Simulation summary

ThIrCd (P-62m) | r²SCAN | V/N 22.4 Å³ per atom
lithium niobate (C2/m) | GGA-PBEsol | wavenumber of the lowest-lying optical phonon at the Brillouin zone centre (negative if imaginary) 66.68 cm⁻¹
ordered GaP₀.₂As₀.₄Sb₀.₄ (Imm2) | GGA-PBEsol (remark: doubtful: it includes the strain energy of another functional's geometry) | formation energy from the elements -0.22 eV per atom
KInBr₂ (P-3m1) | PET-MAD-S 1.6 (machine-learned potential) | wavenumber of the lowest-lying optical phonon at the Brillouin zone centre (negative if imaginary) 30.26 cm⁻¹
Ni₃Ru₄ (I4/mmm) | GGA-PBEsol | theoretical density 11.30 g/cm^3 | average nearest-neighbor distance 2.546 Å | unit-cell parameter a 2.618 Å | unit-cell parameter c 24.90 Å | Ru-site bond length averaged over the 12 nearest neighbours 2.599 Å
ordered FeTa₀.₅Nb₀.₅O₄ (Imm2) | GGA-PBEsol (remark: not the ground state; doubtful: the gap is so narrow that the bands may be inverted) | CBM effective mass 2.75 m_e
Hf₂ZrGeO₈ (Pmm2) | GGA-PBEsol | formation energy from the elements -3.01 eV per atom
Si₂GeN₄ (P2₁/m), +1.2% biaxial strain in the (100) plane | PET-OMat-S (machine-learned potential) | E(ε) − E(0) 4.322 meV per atom | ⟨σ∥⟩ (tension positive) 4.982 GPa
Si5Ge4Sn (R3m), +1.6% biaxial strain in the (0001) plane | GFN1-xTB (tight binding) | V/N 24.3 Å³ per atom
ZnMn (Pm-3m) | GGA-PBE | magnetic moment 1.42 μB/atom
magnesium orthogermanate (P-3m1), +0.5% biaxial strain in the (0001) plane | HSE06@PBE | calculated minimum vertical band gap 5.101 eV; vs experiment: Mg2GeO4 (spinel, Fd-3m): optical gap 5.1 eV (film, spectroscopic ellipsometry)
CuWSe4 (P2/m) | DFT-LDA | V/N 20.0 Å³ per atom
palladosilicide (palladium silicide), +2.4% uniaxial strain along [1-100], other dimensions held | r²SCAN | average nearest-neighbor distance 2.478 Å | min. Pd–1NN distance 2.421 Å | longest center-to-vertex distance in the Pd coordination polyhedron 2.877 Å
ordered LiCl₀.₇₅Br₀.₂₅ (Cmmm), -3% uniaxial strain along [100], other dimensions held | GGA-PBE | average nearest-neighbor distance 2.569 Å | min. Cl–1NN distance 2.536 Å | longest center-to-vertex distance in the Cl coordination polyhedron 2.619 Å
PtPd₄ (R-3m), +2% uniaxial strain along [0001], other dimensions held | GGA-PBEsol | N(E) within ~0.2 eV of EF 2.031 states/eV per atom | E(ε) − E(0) 5.575 meV per atom | uniaxial stress (tension positive) 5.866 GPa
NiAs (Cmc21) | vdW-DF2 (remark: doubtful) | N(E) within ~0.4 eV of EF 0.698 states/eV per atom
osbornite (titanium nitride) | PW91 | N(E) within ~0.2 eV of EF 0.431 states/eV per atom | mean magnitude of the group velocity on the Fermi surface 6.904 10⁵ m/s
Ga₂AlAs₃ (Imm2) | GGA-PBEsol | V/N 22.8 Å³ per atom
MnFeF4, sheet | GGA-PBEsol (remark: doubtful) | largest local magnetic moment (spin contribution) 4.155 Bohr magnetons
ordered WS₁.₅Se₀.₅ (P3m1) | r²SCAN | calculated E_gap 0.76 eV
Hf₂PtNiSn₂ (R3m) | MACE-MPA-0 (machine-learned potential) | V/N 20.3 Å³ per atom
Hf3SiO8 (P2/m), at 10 GPa | vdW-DF-C09 | calculated minimum vertical band gap 2.966 eV
BaMgSe₂ (R-3m), at 6 GPa | revTPSS | calculated E_gap 1.43 eV
Na₃PS₂Se₂ (P2₁) | GGA-PBE | CBM effective mass 0.56 m_e